a-InGaZnO₄ model prepared by cooling at 3 K/ps, In atom (with a share of the trapped electrons; neighbours O at 2.15, 2.17, 2.17, 2.21 and 2.38 Å; nearest metal Ga at 2.53 Å; 4.04 Å from the defect) at interstitial H (charge -1; as a hydroxyl; nearest metals Ga at 2.4 Å, Ga at 2.4 Å, Zn at 2.5 Å, In at 3.1 Å and In at 3.2 Å)
functional: HSE06 ΔSCF on r²SCAN geometries
remark: not checked against measurements; a learned potential made the glass; metals trap two of the electrons, and in HSE06 such forms are almost never as stable as charge +1; includes a lasting rearrangement of the glass; without the cell's charged background, about 0.2 eV higher per unit of positive charge
ΔEB(In 3d) with respect to the pristine-film In average: -0.65 eV